formula & system & method & remark & length of the breaking Ta-O bond in the transition state [Å] & net Bader charge on the adsorbate in the activated complex [e] & E$_{ZPE}$(TS) − E$_{ZPE}$(IS) [eV] \\
\hline
Ta(CH$_3$O)$_4$(ads) → Ta(CH$_3$O)$_3$(ads) + CH$_3$O(ads) on Al$_3$Ta(110) (Al termination, O precoverage 10.8 nm⁻²) & in-plane cell area 1.4 nm² & rev-vdW-DF2 & the layer has a lower arrangement that the search missed; the barrier may be too high, as the path starts above the reactants' lowest state; the saddle has no imaginary mode on a rigid slab; the surface itself rearranges; counts from the reactant's rearranged layer; the barrier may be too low, as DFT didn't follow the whole path & 2.81 & -1.44 & -0.03 \\